Q: What does r2SCAN+rVV10 give for C₁₀H₈MnN₆O₄S₂ (#2)?
A: The average Bader volume of Mn is 9.3 Å3, the average Bader volume of C is 10.3 Å3, the average Bader volume of O is 14.5 Å3, the average Bader volume of N is 12.5 Å3, the average Bader volume of H is 5.1 Å3 and the average Bader volume of S is 30.3 Å3.

Task: estimate the r2SCAN result for Pt₃Ga₄ (#12).
Answer: average Bader volume of Pt 22.0 Å3 and average Bader volume of Ga 14.9 Å3

Q: What does r2SCAN give for Pt₂PdSi (#63)?
A: The average Bader volume of Pt is 17.7 Å3, the average Bader volume of Pd is 15.6 Å3 and the average Bader volume of Si is 8.1 Å3.

Q: What does r2SCAN give for Sc₂WRu₃ (#164)?
A: The average Bader volume of Sc is 9.4 Å3, the average Bader volume of W is 16.1 Å3 and the average Bader volume of Ru is 19.6 Å3.

Q: What does r2SCAN give for Ba₂PtAu₃In₄ (#115)?
A: The average Bader volume of Ba is 27.2 Å3, the average Bader volume of Pt is 27.7 Å3, the average Bader volume of Au is 29.5 Å3 and the average Bader volume of In is 22.3 Å3.

Task: estimate the r2SCAN result for La₃Co₂Ge₃ (#63).
Answer: average Bader volume of La 24.1 Å3, average Bader volume of Co 16.6 Å3 and average Bader volume of Ge 25.2 Å3

Q: What does r2SCAN+rVV10 give for AuScSnTe₃ (#63)?
A: The average Bader volume of Au is 23.1 Å3, the average Bader volume of Sc is 12.0 Å3, the average Bader volume of Sn is 26.3 Å3 and the average Bader volume of Te is 35.3 Å3.

Task: estimate the r2SCAN result for Mg₅Ag₅Ga₂ (#12).
Answer: average Bader volume of Mg 6.4 Å3, average Bader volume of Ag 27.4 Å3 and average Bader volume of Ga 23.2 Å3

Task: estimate the r2SCAN result for LiSrCuF₆ (#149).
Answer: average Bader volume of Li 2.9 Å3, average Bader volume of Sr 17.5 Å3, average Bader volume of Cu 7.0 Å3 and average Bader volume of F 15.0 Å3

Q: What does r2SCAN give for YPd₃Au₂ (#65)?
A: The average Bader volume of Y is 13.0 Å3, the average Bader volume of Pd is 17.4 Å3 and the average Bader volume of Au is 19.4 Å3.

Q: What does r2SCAN give for MgGe₂Se₃ (#71)?
A: The average Bader volume of Mg is 6.4 Å3, the average Bader volume of Ge is 17.8 Å3 and the average Bader volume of Se is 29.7 Å3.

Q: What does r2SCAN+rVV10 give for C₁₄H₁₃N₃O₈ (#2)?
A: The average Bader volume of C is 8.9 Å3, the average Bader volume of H is 3.7 Å3, the average Bader volume of O is 15.9 Å3 and the average Bader volume of N is 10.5 Å3.

Q: What does r2SCAN give for ScTaRu (#139)?
A: The average Bader volume of Sc is 18.2 Å3, the average Bader volume of Ta is 15.3 Å3 and the average Bader volume of Ru is 24.2 Å3.

Task: estimate the r2SCAN result for Ba₂Pt₆SiSb (#12).
Answer: average Bader volume of Ba 25.6 Å3, average Bader volume of Pt 23.7 Å3, average Bader volume of Si 10.3 Å3 and average Bader volume of Sb 21.7 Å3

Q: What does r2SCAN give for Th (Fm-3m)?
A: The average Bader volume of Th is 32.0 Å3.

Q: What does r2SCAN+rVV10 give for CsPbIBr₂ (#127)?
A: The average Bader volume of Cs is 42.5 Å3, the average Bader volume of Pb is 25.0 Å3, the average Bader volume of I is 54.4 Å3 and the average Bader volume of Br is 42.6 Å3.

Task: estimate the r2SCAN result for Y₆CO₂N₃ (#12).
Answer: average Bader volume of Y 13.4 Å3, average Bader volume of C 18.8 Å3, average Bader volume of O 14.4 Å3 and average Bader volume of N 16.1 Å3

Task: estimate the r2SCAN result for TiNbPd2 (Pmmm).
Answer: average Bader volume of Ti 10.7 Å3, average Bader volume of Nb 14.8 Å3 and average Bader volume of Pd 18.7 Å3

Q: What does r2SCAN give for LuFe₄B (#191)?
A: The average Bader volume of Lu is 14.0 Å3, the average Bader volume of Fe is 13.2 Å3 and the average Bader volume of B is 9.6 Å3.

Task: estimate the r2SCAN+rVV10 result for C₁₂H₁₄N₄NiO₆ (#2).
Answer: average Bader volume of Ni 8.9 Å3, average Bader volume of C 8.3 Å3, average Bader volume of O 16.0 Å3, average Bader volume of N 14.1 Å3 and average Bader volume of H 5.0 Å3

Task: estimate the r2SCAN result for Nb₄Mo₂Sn₃C₃ (#15).
Answer: average Bader volume of Nb 13.6 Å3, average Bader volume of Mo 14.6 Å3, average Bader volume of Sn 23.1 Å3 and average Bader volume of C 10.9 Å3

Task: estimate the r2SCAN+rVV10 result for Rb₂ZrAs₂ (#72).
Answer: average Bader volume of Rb 32.2 Å3, average Bader volume of Zr 17.0 Å3 and average Bader volume of As 50.0 Å3

Task: estimate the r2SCAN result for MnAu5Zn6 (Immm).
Answer: average Bader volume of Mn 12.4 Å3, average Bader volume of Au 20.2 Å3 and average Bader volume of Zn 12.1 Å3

Task: estimate the r2SCAN+rVV10 result for CrGeSe₃ (#148).
Answer: average Bader volume of Cr 11.1 Å3, average Bader volume of Ge 16.2 Å3 and average Bader volume of Se 28.4 Å3